| compound | space group | case | theory | result | lab value |
|---|---|---|---|---|---|
| Co2ZrSi2 | I4/mmm | Cu substituting for Si, 1 in 10 | hybrid DFT (HSE06) | average DOS within approximately ±0.4 eV of the Fermi level 0.310 states/eV per atom | - |
| Nb2C | - | (010) film, about 8 Å thick | DFT-PBEsol | work function 3.46 eV | - |
| Ag3 Cu4 | R-3m | - | DFT (r2SCAN) | unit cell dimension a 2.740 Å; lattice parameter c 45.67 Å; crystal density 9.694 g/cm3; avg. NN distance rNN 2.594 Å; shortest interatomic distance 2.495 Å | - |
| Ag1 Ba1 Ga1 Mg2 | I4mm | neutral Ga-on-Ag antisite, 25-atom supercell | DFT-PBEsol | average DOS within approximately ±0.4 eV of the Fermi level 0.662 states/eV per atom | - |
| CaSn2Bi2 | R-3m | - | DFT-PBEsol | V/N 31.5 A^3/atom | - |
| BeTe | F-43m | S substituting for Te, 12.5% S | r²SCAN+D3(BJ) | calculated maximum gap around the Fermi energy 2.168 eV; calculated gap between the highest occupied and lowest unoccupied levels 2.168 eV | undoped BeTe (zinc blende, F-43m): band gap = 2.8 eV (300 K, indirect, optical reflection) |
| In2 S1 Te1 | - | substitutional Se impurity at the S site in a sheet, substitution level 1/9 | DFT (r2SCAN) | unit cell dimension a 4.134 Å; thickness between the outermost atoms 5.476 Å; avg. dopant–NN distance (3 neighbors) 2.700 Å; relative variation of the area per atom 0.391 % | - |
| Au2 Ga1 La1 Si1 | P4/nmm | (100) surface, thickness t = 4.3 Å | hybrid DFT (HSE06) | calculated band gap 0.00 eV | - |